DFT results

formula	symmetry	functional	modulus of rigidity (Hill average) [GPa]	Young's modulus (Voigt–Reuss–Hill average) [GPa]	VRH Poisson's ratio	Vickers hardness (empirical model) [GPa]	longitudinal wave velocity of the polycrystalline aggregate [km s⁻¹]
InAlB2P4	Pmm2	DFT (LDA)	67.36	168.6	0.251	10.17	7.430